Formula & Symmetry & Theory & Formation energy from the elements [eV/atom] \\
\hline
ordered MgSn0.5Si0.5P2 & I-4 & r2SCAN+rVV10 & -0.46 \\
ordered Hg0.4Zn0.6SnP2 & Fdd2 & r2SCAN+rVV10 & -0.16 \\
HfZnP2 & P3m1 & r2SCAN & -0.76 \\
KHf2Se4 & Pnma & r2SCAN+rVV10 & -1.53 \\
ordered Mg0.25Cd0.75Te & P-43m & HSE06 & -0.70 \\
La8Ga15SbO36 & Cm & HSE06 & -2.39 \\
CdSb2O6 & Pnma & r2SCAN+rVV10 & -1.60 \\
Cu3Pt3Ru4Ir2O24 & P2 & r2SCAN & -0.83 \\
KNbTeO6 & Ima2 & HSE06 & -1.90 \\
orthorhombic yttrium indium oxide & - & HSE06 & -2.62 \\
Li4Bi2WO10 & Pc & r2SCAN+U & -1.76 \\
Sr4Mg20Ge15 & P4/m & r2SCAN & -0.40 \\
D019 WIr3 & - & r2SCAN & -0.37 \\
Nd3InSe6 & P21212 & r2SCAN & -1.84 \\
TlHfO(AsO4) & P41 & r2SCAN & -2.23 \\
bismuth diselenide (BiSe2) & C2/m & r2SCAN+rVV10 & -0.35 \\